DFT results

r2SCAN+rVV10 gives the reaction Hf(hfac)2* + Cl* + Hhfac(g) → Hf(hfac)3* + HCl(g) at a top Hf atom (originally bonded to 4 O and 3 Cl) on surface-chlorinated monoclinic HfO2(-111) (Cl coverage: 9.2 atoms/nm²) (periodic surface cell, 1.31 nm² in area) (remark: not checked against measurements; a state may be metastable; crowded by its periodic images; includes the strain of a crowded layer; may include a rearrangement of the surface) a ligand uptake energy (negative = exothermic) of -0.26 eV.
RPBE//r2SCAN+rVV10 gives the reaction Al(OH)2* + F* + H2O(g) → Al(OH)3* + HF(g) at a top Al atom (originally bonded to 3 O and 3 F) on (0001) surface of fluorinated α-Al2O3, 15.3 F atoms/nm² (periodic surface cell, 1.37 nm² in area) (remark: not checked against measurements) a ligand uptake energy (negative = exothermic) of 0.46 eV.
HSE06-D3(BJ)//r2SCAN+rVV10 gives the reaction Al* + F* + HCl(g) → AlCl* + HF(g) at a top Al atom (originally bonded to 5 F) on five-coordinate site of α-AlF3(01-12) (periodic surface cell, 1.92 nm² in area) (remark: not checked against measurements; a state may be metastable) a ligand uptake energy (negative = exothermic) of 0.90 eV.
r2SCAN+rVV10 gives the reaction Hf(Me2amd)* + F* + H(Me2amd)(g) → Hf(Me2amd)2* + HF(g) (Me2amd = N,N'-dimethylacetamidinate) at a top Hf atom (originally bonded to already come out onto the surface, 6.3 Å from its site, and has 6 F) on fluorinated (-111) surface of monoclinic HfO2 with 18.3 F atoms per nm² (surface: rebuilt, cell area: 1.31 nm²) (remark: not checked against measurements; includes a rearrangement of the surface; the surface has many rebuilt forms, and lower ones may exist; the surface is metastable, as it has a lower form) a ligand uptake energy (negative = exothermic) of -0.72 eV.